[r2SCAN on r2SCAN+rVV10 geometries] clean (110) surface of molybdenum, S atom (bonded to 3 O and C) of intact adsorbed MeSO3H, adsorption density 0.89 nm⁻² (remark: at best metastable, as a reacted form is lower): Bader charge of S (ground state) = 3.11 e, Bader charge of S (with the core hole, counting its charge) = 2.14 e, adsorbate's gain of Bader electrons with the core hole (which overstates the charge transfer) = 0.64
[r2SCAN on r2SCAN+rVV10 geometries] Si(100)-(2×1), with one H on each dimer atom, S atom (in COS; bonded to C, and to Si of the surface) of reacted COS (inserted into a surface Si-Si bond), coverage 0.85 per nm² (remark: other products may be lower): Bader charge of S (ground state) = -0.64 e, Bader charge of S (with the core hole, counting its charge) = -0.38 e, adsorbate's gain of Bader electrons with the core hole (which overstates the charge transfer) = 0.44
[r2SCAN on r2SCAN+rVV10 geometries] clean (0001) surface of cobalt, S atom (bonded to H and C, and to 2 Co of the surface) of intact adsorbed MeSH, adsorption density 1.19 nm⁻² (remark: at best metastable, as a reacted form is lower): Bader charge of S (ground state) = -0.03 e, Bader charge of S (with the core hole, counting its charge) = -0.26 e, adsorbate's gain of Bader electrons with the core hole (which overstates the charge transfer) = 0.77
[r2SCAN on r2SCAN+rVV10 geometries] gaseous ethanethiol (EtSH), S atom (bonded to H and C), one molecule in free space: Bader charge of S (ground state) = 0.00 e, Bader charge of S (with the core hole, counting its charge) = 0.03 e
[r2SCAN on r2SCAN+rVV10 geometries] clean C54-TiSi2(001), S atom (in F3S; bonded to 3 F, and to Si of the surface) of reacted SF6 (split into F3S (on Si) and 3 × F (on Ti)), adsorption density 0.64 nm⁻² (remark: the thin slab distorts; the surface is metastable, as it has a lower form; other products may be lower): Bader charge of S (ground state) = 1.79 e, Bader charge of S (with the core hole, counting its charge) = 1.23 e, adsorbate's gain of Bader electrons with the core hole (which overstates the charge transfer) = 1.04
[r2SCAN meta-GGA] TiN [#225], interstitial sulfur atom, ground-state site, kick-out geometry with S on the N site, S neighbors: 6 Ti and 6 N, matrix N shifted off-lattice: Bader charge of S = -1.32 e, Bader volume of S = 16.3 Å³
[r2SCAN on r2SCAN+rVV10 geometries] clean (110) surface of tungsten, S atom (in C4H9S; bonded to C, and to 3 W of the surface) of reacted BuSH (split into C4H9S (on W) and H (on W)), adsorption density 0.88 nm⁻² (remark: other products may be lower): Bader charge of S (ground state) = -0.72 e, Bader charge of S (with the core hole, counting its charge) = -0.61 e, adsorbate's gain of Bader electrons with the core hole (which overstates the charge transfer) = 0.78
[r2SCAN meta-GGA] monoclinic HfO2 [#14], sulfur-for-oxygen substitution, charge +2, on the O site with 3 Hf at 2.04 to 2.14 Å, atom: S with 1 O at 1.72 Å and 5 Hf at 2.49 to 3.33 Å, part of the defect: Bader charge of S (ground state) = -0.12 e
[r2SCAN meta-GGA] Os [#194], S replacing Os at the I2 fault, (0001) plane,: Bader charge of S (on the site nearest the fault plane) = -0.43 e, distance from S to its nearest atom (on the site nearest the fault plane) = 2.335 Å, Bader charge of S (far from the fault) = -0.41 e, distance from S to its nearest atom (far from the fault) = 2.307 Å, relaxation volume (far from the fault) = 2.5 Å³
[r2SCAN on r2SCAN+rVV10 geometries] gaseous methanesulfonic acid (MeSO3H), S atom (bonded to 3 O and C), one molecule in free space: Bader charge of S (ground state) = 3.16 e, Bader charge of S (with the core hole, counting its charge) = 2.34 e
[r2SCAN meta-GGA] Ru [#194], S replacing Ru at the coherent twin interface with (10-12) twin plane: Bader charge of S (on the tighter site in the fault plane) = -0.60 e, distance from S to its nearest atom (on the tighter site in the fault plane) = 2.384 Å, Bader charge of S (far from the fault) = -0.55 e, distance from S to its nearest atom (far from the fault) = 2.324 Å, relaxation volume (far from the fault) = 1.6 Å³
[r2SCAN on r2SCAN+rVV10 geometries] zinc-blende ZnS(110), with one H2S for each top Zn, a third of them split into SH and H, surface S atom (bonded to 4 Zn; 3.8 Å below the surface's top heavy atom) (remark: the surface is metastable, as it has a lower form): Bader charge of S (ground state) = -0.95 e, Bader charge of S (with the core hole, counting its charge) = -0.61 e
[r2SCAN on r2SCAN+rVV10 geometries] gaseous sulfur hexafluoride (SF6), S atom (bonded to 6 F), isolated molecule: Bader charge of S (ground state) = 4.01 e, Bader charge of S (with the core hole, counting its charge) = 3.10 e
[r2SCAN (VASP)] Ge [Fd-3m], S on Ge's site at the intrinsic stacking fault on (111), charge 0: Bader charge of S (on the site nearest the fault plane) = -0.7 e, shortest S-Ge distance (on the site nearest the fault plane) = 2.554 Å, displacement of S off its site (on the site nearest the fault plane) = 0.01 Å, Bader charge of S (far from the fault) = -0.6 e, shortest S-Ge distance (far from the fault) = 2.540 Å, displacement of S off its site (far from the fault) = 0.01 Å
[r2SCAN meta-GGA] α-quartz SiO2, fluorine-for-oxygen substitution complexed with a sulfur-for-oxygen substitution, charge -1, atom: S with 2 Si at 2.03 to 2.30 Å and 1 O at 2.62 Å, part of the defect: Bader charge of S (ground state) = -1.35 e
[r2SCAN meta-GGA] 2H-MoS2, chlorine-for-sulfur substitution, 2H polytype, at the measured lattice, charge +1, atom: S with 3 Mo at 2.40 Å, 3.1 Å from the defect: Bader charge of S (ground state) = -0.62 e, change in the Bader charge of S (from the perfect crystal) = 0.00 e
[r2SCAN on r2SCAN+rVV10 geometries] bare CoSi2(111), ending in a Si-Co-Si trilayer, S atom (bonded to H and C, and to Co of the surface) of intact adsorbed EtSH, coverage 0.91 per nm²: Bader charge of S (ground state) = 0.02 e, Bader charge of S (with the core hole, counting its charge) = -0.15 e, adsorbate's gain of Bader electrons with the core hole (which overstates the charge transfer) = 0.66
[r2SCAN meta-GGA] RuAl [#221], sulfur diffusing interstitially, S adjacent to 4 Ru and 3 Al at the highest saddle of the three-dimensional diffusion path, with host Ru shifted out of lattice positions: Bader charge of S = -1.16 e, Bader volume of S = 14.4 Å³
[r2SCAN meta-GGA] Al3Sc [Pm-3m], S trapped at a vacancy of Sc, S next to 4 Al and 1 Sc: Bader charge of S = -2.03 e, Bader volume of S = 24.3 Å³
[r2SCAN on r2SCAN+rVV10 geometries] hydroxylated monoclinic ZrO2(-111), with 4.5 bridging OH per nm², S atom (in C2H5S; bonded to C, and to 2 Zr of the surface) of the adsorbed product of the step OH* + EtSH → SEt* + H2O, coverage 0.75 per nm² (remark: the product may have lower forms): Bader charge of S (ground state) = -0.61 e, Bader charge of S (with the core hole, counting its charge) = -0.36 e, adsorbate's gain of Bader electrons with the core hole (which overstates the charge transfer) = 0.34
[r2SCAN on r2SCAN+rVV10 geometries] clean (111) surface of copper, S atom (in F3S, which has no bond to the surface; bonded to 3 F) of reacted SF6 (split into F3S (with no bond to the surface) and 3 × F (on Cu)), adsorption density 1.14 nm⁻² (remark: other products may be lower): Bader charge of S (ground state) = 2.64 e
[r2SCAN on r2SCAN+rVV10 geometries] clean NiAl(110) slab, S atom (bonded to 2 Ni and 2 Al of the surface) of reacted COS (split into CO (on Ni) and S (on Al and Ni)), adsorption density 1.08 nm⁻² (remark: other products may be lower): Bader charge of S (ground state) = -1.10 e, Bader charge of S (with the core hole, counting its charge) = -0.81 e, adsorbate's gain of Bader electrons with the core hole (which overstates the charge transfer) = 0.72
[r2SCAN on r2SCAN+rVV10 geometries] bare Ir(111), S atom (bonded to C) of intact adsorbed COS, coverage 0.98 per nm² (remark: at best metastable, as a reacted form is lower): Bader charge of S (ground state) = 0.23 e, Bader charge of S (with the core hole, counting its charge) = -0.07 e, adsorbate's gain of Bader electrons with the core hole (which overstates the charge transfer) = 0.85
[r2SCAN meta-GGA] SiC [#186], sulfur occupying the silicon site at a single Shockley fault with (4,2) stacking on the (0001) plane, 6H polytype, Zhdanov notation read towards the Si face, charge state 0: Bader charge of S (on the site nearest the fault plane) = 0.11 e, distance from S to its nearest atom (on the site nearest the fault plane) = 1.804 Å, Bader charge of S (far from the fault) = 0.25 e, distance from S to its nearest atom (far from the fault) = 1.807 Å, relaxation volume (far from the fault) = 3.9 Å³